Calculated properties

Ni5FeAs [P4/mmm, no. 123], at 7.5 GPa by v2-sregTM => D(E) averaged from about 0.2 eV below to about 0.2 eV above EF 0.432 states/eV per atom, spin polarisation of the electronic states near the Fermi level -15.00 %, largest on-site spin moment 3.071 Bohr magnetons
Mo2NbGe2 [P4/mbm] by SevenNet-l3i5 (machine-learned potential) => second-order elastic constant C44 85.30 GPa, Poisson's ratio (Voigt–Reuss–Hill average) 0.342, longitudinal wave speed cL in a polycrystal 5.471 km/s, polycrystalline transverse sound velocity 2.683 km/s, θD^el 353.8 K
Zr2Nb3CrN6 [P3m1], spins ferromagnetic by HSE06 => D(E) averaged from about 0.4 eV below to about 0.4 eV above EF 0.296 states/eV per atom, spin polarisation of the electronic states near the Fermi level -11.24 %, largest on-site spin moment 2.418 Bohr magnetons
Gd3Si2 [P4/mbm, no. 127] by PET-OMat-S (machine-learned potential) => average volume per atom 24.3 Å3/atom
Y2S2Se [Immm] by SOGGA11 => calculated energy gap 2.16 eV
InPd3 [Pm-3m, no. 221], +3.6% biaxial strain in the (110) plane, other dimensions held by PET-OMAD-S (machine-learned potential) => energy relative to the unstrained structure 39.82 meV/atom, avg. in-plane stress (+ = tension) 10.28 GPa
CoIr2Mo [Cmcm, no. 63], +1.5% biaxial strain in the (001) plane by LDA => D(E) averaged from about 0.2 eV below to about 0.2 eV above EF 0.901 states/eV per atom
BaAu2SiS3Se [P1], P1 order with 40% unlike pairs by HSE06 => average volume per atom 25.8 Å3/atom
InAuNi4 [C2/m, no. 12] by MACE-MPA-0 (machine-learned potential) (remark: without LO-TO splitting) => ω_max(Γ) 209 cm-1
WCoSb2 [P63/mmc, no. 194] by r²SCAN => ΔHf 0.33 eV atom⁻¹
RbAsI4O12 [C2, no. 5] by GGA-PBEsol => ΔHf -0.71 eV atom⁻¹
Au2MgCaSi2 [P-3m1, no. 164] by GGA-PBEsol => ΔHf -0.53 eV atom⁻¹